DFT results

* RhAgSe2 (space group R-3m): r²SCAN avg. Bader charge (Ag) 0.24 e, avg. Bader charge (Rh) 0.38 e, avg. Bader charge (Se) -0.31 e
* MnSrBaS3 (space group Pnma): r²SCAN+rVV10 elastic tensor component C44 31.4 GPa, elastic tensor component C55 29.5 GPa, elastic tensor component C66 39.7 GPa
* Al4PtIrSr2 (space group Amm2): r²SCAN calculated band gap including spin-orbit coupling 0.00 eV
* Al4CuPtY2 (space group Amm2): r²SCAN absorption cross section per unit volume of a small sphere in water from 400 to 700 nm 15 μm²/μm³, absorption cross section per unit volume of a small sphere in water from 700 to 1350 nm 3.9 μm²/μm³
* RuEu2LiO6 (space group P2_1/c): r²SCAN shifted to the HSE06 gap refractive index at 589 nm at 14° to the c axis 2.66, n (E ∥ b, λ = 589 nm) 2.68, refractive index at 589 nm for light polarized at 49° to a 3.19
* SrTeS2 (space group C2/c): r²SCAN+rVV10 electron band mass 0.33 m0
* KFrH4 (space group P1): r²SCAN E_f -0.11 eV per atom
* AlZn16Ca2 (space group R3m): r²SCAN ρλ product along the least favorable axis 23.5 ×10⁻¹⁶ Ω m²
* Pd2ScSr (space group P4/mmm): r²SCAN dNN(Sc–Pd) 2.82 Å, dNN(Sr–Pd) 3.27 Å
* Sn8Sr (space group I4/mmm): r²SCAN perceptual lightness L* 90, a* -1, b* value -1, C* 2
* RuCoMg2P2 (space group Ibam): r²SCAN Co 3d electron count per atom (filled states) 8.0, centroid of the occupied Co 3d PDOS (EF = 0) -2.22 eV, Ru 4d electron count per atom (filled states) 7.6, centroid of the occupied Ru 4d PDOS (EF = 0) -3.19 eV, P 3p electron count per atom (filled states) 4.1, centroid of the occupied P 3p PDOS (EF = 0) -4.94 eV
* IrPrGe2 (space group Immm): r²SCAN Pr 5d electron count per atom (filled states) 2.2, centroid of the occupied Pr 5d PDOS (EF = 0) -2.69 eV, Ir 5d electron count per atom (filled states) 8.0, centroid of the occupied Ir 5d PDOS (EF = 0) -2.87 eV, Ge 4s electron count per atom (filled states) 1.4, centroid of the occupied Ge 4s PDOS (EF = 0) -8.74 eV